| compound | symmetry | functional | remark | formation energy referenced to the Immm phases of RbLiBr$_{2}$ and CsLiBr$_{2}$ [meV atom⁻¹] |
|---|---|---|---|---|
| CsRbLi2Br4 | Imm2 | sX-LDA | doubtful: it includes the strain energy of another functional's geometry | 3.021 |